DFT results

Within PBEsol ΔSCF on r2SCAN+rVV10 geometries, an S atom (in CH3S; bonded to C, and to 3 Mo of the surface) of reacted MeSH (split into CH3S (on Mo) and H (on Mo)) on Mo(110) surface with a 1/2 ML (2×1) oxygen overlayer in threefold sites (surface concentration Γ = 0.89 nm⁻²) (remark: its lab check passed, but had no case like this; other products may be lower) is found to have a S 2p3/2 binding energy (referenced to the Fermi level, calibrated to one measured line) of 162.45 eV.